We ran GGA-PBEsol on TiGe (P4/nmm) (on the lattice of TiCu) and found that its DOS at the Fermi level is 1.022 states/eV per atom and its average v_F is 3.564 10⁵ m/s.